Computed values

Formula	Symmetry	Theory	GH [GPa]	E_Hill [GPa]	C11 [GPa]	C12 [GPa]	C44 [GPa]	Poisson's ratio from the Hill-averaged bulk and shear moduli
Na3AsS4	P-43m	SevenNet-l3i5 (machine-learned potential)	1.67	4.53	12.52	1.74	0.54	0.359